Within r²SCAN, SnMgRb2F6 (#225) is found to have a formation energy of -3.04 eV/atom.

Within r²SCAN, SnMgP2O7 (#2) is found to have a mean Bader basin volume (Mg) of 5.4 Å³, a mean Bader basin volume (Sn) of 20.7 Å³, a mean Bader basin volume (P) of 2.8 Å³ and a mean Bader basin volume (O) of 15.3 Å³.

SnSc5Ge2 (#140) was studied in r²SCAN, where its mean Bader charge (Sc) equals 1.35 e, its mean Bader charge (Sn) equals -2.37 e and its mean Bader charge (Ge) equals -2.07 e.

CeLi3S3 (#148) was studied in r²SCAN, where its effective density of valence states at 300 K equals 1.2e+21 per cm³, its distance to the next valence band of its spin equals 0.00 eV and its distance to the valence top of the other spin equals 2.08 eV.